DFT results

B4NP2As (Pmm2) | SevenNet-l3i5+D3(BJ) (machine-learned potential) | lowest optical phonon frequency at Γ (imaginary shown as negative) -120.1 1/cm
trigonal Ca6SO2F6 (P-31m, no. 162) | r²SCAN+D3(BJ)-ATM | lowest optical phonon frequency at Γ (imaginary shown as negative) 75.38 1/cm | average ε_∞ 2.892 | long-wavelength refractive index n_∞ averaged over polarisation directions 1.701 | optical birefringence (extraordinary minus ordinary) -0.066
cubic Au3PO4 (P-43m, no. 215) | MACE-MPA-0 (machine-learned potential) | lowest optical phonon frequency at Γ (imaginary shown as negative) -87.80 1/cm
trigonal LaMnSbO6 (P312, no. 149) | r²SCAN+rVV10 | lowest optical phonon frequency at Γ (imaginary shown as negative) 123.8 1/cm
rhombohedral KSbSeTe (R3m, no. 160) | PET-MAD-S 1.6 (machine-learned potential) | lowest optical phonon frequency at Γ (imaginary shown as negative) 44.34 1/cm
tetragonal Hf2Ti2BiSb (I4mm, no. 107) | PET-MAD-S 1.6 (machine-learned potential) | lowest optical phonon frequency at Γ (imaginary shown as negative) 57.91 1/cm
cubic WInCl6 (F-43m, no. 216) | PET-MAD-S 1.6 (machine-learned potential) | lowest optical phonon frequency at Γ (imaginary shown as negative) -26.65 1/cm
monoclinic Ge7Si2C3 (Cm, no. 8) | MACE-MPA-0 (machine-learned potential) | lowest optical phonon frequency at Γ (imaginary shown as negative) 77.31 1/cm